When Ni5RhTe12 (space group C2/m) is calculated with r2SCAN+rVV10, the zz component of the Rh electric-field-gradient tensor in its principal axis system is 3.09 ×10²¹ V/m² and the Rh-site field-gradient asymmetry parameter is 0.06.
We ran r2SCAN+rVV10 on Fr2NbSCl5 (space group I4mm) and found that its zz component of the Fr electric-field-gradient tensor in its principal axis system is -5.76 ×10²¹ V/m², its Fr-site field-gradient asymmetry parameter is 0.07, its zz component of the Nb electric-field-gradient tensor in its principal axis system is -9.91 ×10²¹ V/m², its Nb-site field-gradient asymmetry parameter is 0.00, its Nb NQCC (absolute value) is 76.7 MHz and its highest nuclear quadrupole resonance frequency of niobium is 12.8 MHz.
We ran DFT-r2SCAN on La2YFeSn (space group P4/mmm) and found that its zz component of the La electric-field-gradient tensor in its principal axis system is 32.6 ×10²¹ V/m², its La-site field-gradient asymmetry parameter is 0.34, its La NQCC (absolute value) is 163 MHz, its highest nuclear quadrupole resonance frequency of lanthanum is 34.4 MHz, its zz component of the Y electric-field-gradient tensor in its principal axis system is -8.54 ×10²¹ V/m² and its Y-site field-gradient asymmetry parameter is 0.00.
When ErPtSi (space group Pnma) is calculated with DFT-r2SCAN, the zz component of the Si electric-field-gradient tensor in its principal axis system is 2.52 ×10²¹ V/m² and the Si-site field-gradient asymmetry parameter is 0.14.
When YCu4Au (space group F-43m) is calculated with DFT-r2SCAN, the zz component of the Y electric-field-gradient tensor in its principal axis system is 0.00 ×10²¹ V/m², the zz component of the Cu electric-field-gradient tensor in its principal axis system is -3.68 ×10²¹ V/m², the Cu-site field-gradient asymmetry parameter is 0.00, the Cu NQCC (absolute value) is 19.6 MHz, the highest nuclear quadrupole resonance frequency of copper is 9.79 MHz and the zz component of the Au electric-field-gradient tensor in its principal axis system is 0.00 ×10²¹ V/m².
When KAgB2Cl8 (space group R-3) is calculated with DFT-r2SCAN, the zz component of the K electric-field-gradient tensor in its principal axis system is -0.042 ×10²¹ V/m², the K-site field-gradient asymmetry parameter is 0.00, the K NQCC (absolute value) is 0.062 MHz, the highest nuclear quadrupole resonance frequency of potassium is 0.031 MHz, the zz component of the Ag electric-field-gradient tensor in its principal axis system is -1.28 ×10²¹ V/m² and the Ag-site field-gradient asymmetry parameter is 0.00.
When Sc4TiTa3N8 (space group R-3m) is calculated with DFT-r2SCAN, the zz component of the Ti electric-field-gradient tensor in its principal axis system is -1.08 ×10²¹ V/m², the Ti-site field-gradient asymmetry parameter is 0.00, the Ti NQCC (absolute value) is 6.47 MHz, the highest nuclear quadrupole resonance frequency of titanium is 1.39 MHz, the zz component of the Ta electric-field-gradient tensor in its principal axis system is -3.69 ×10²¹ V/m² and the Ta-site field-gradient asymmetry parameter is 0.90.
We ran r2SCAN+rVV10 on KLiPu2Te4 (space group Cmcm) and found that its zz component of the K electric-field-gradient tensor in its principal axis system is 0.74 ×10²¹ V/m², its K-site field-gradient asymmetry parameter is 0.28, its K NQCC (absolute value) is 1.08 MHz, its highest nuclear quadrupole resonance frequency of potassium is 0.550 MHz, its zz component of the Li electric-field-gradient tensor in its principal axis system is -0.046 ×10²¹ V/m² and its Li-site field-gradient asymmetry parameter is 0.64.